Calculated properties

Q: What does PBEsol0 give for K2MgZrSe3S (Pm, no. 6) (remark: doubtful: it includes the strain energy of another functional's geometry)?
A: The energy of mixing from K2MgZrS4 and K2MgZrSe4 in the P2/m structure is 0.754 meV/atom.